Calculated properties

1. As1 La1 S1 (I4/mmm, no. 139): r2SCAN interband contribution to ε2 at 0.5 eV 1.1, interband contribution to ε2 at 0.75 eV 3.7, interband contribution to ε2 at 1 eV 8.8, interband contribution to ε2 at 1.25 eV 5.1, interband contribution to ε2 at 1.5 eV 3.5, interband contribution to ε2 at 2 eV 2.3
2. LaEuCuO4 (I4mm): r2SCAN+U principal component of the electric field gradient at the lanthanum site -3.58 ×10²¹ V/m², quadrupole asymmetry parameter for lanthanum 0.01, magnitude of CQ(La) 17.9 MHz, highest ν_NQR(La) 3.83 MHz, principal component of the electric field gradient at the copper site -5.73 ×10²¹ V/m², quadrupole asymmetry parameter for copper 0.00
3. Ba1 Bi4 Cu3 O12 (Im-3, no. 204): r2SCAN+U Fermi-level DOS projected onto Ba 5d orbitals (per eV per Ba atom) 0.005, Fermi-level DOS projected onto Bi 6s orbitals (per eV per Bi atom) 0.12, Fermi-level DOS projected onto Bi 6p orbitals (per eV per Bi atom) 0.021, Fermi-level DOS projected onto Cu 3d orbitals (per eV per Cu atom) 0.076, Fermi-level DOS projected onto O 2p orbitals (per eV per O atom) 0.12
4. B2 Co3 Sr1 (P6/mmm, no. 191): r2SCAN small-sphere absorption in water over the 400–700 nm range 17 μm²/μm³, small-sphere absorption in water over the 700–1350 nm range 6.5 μm²/μm³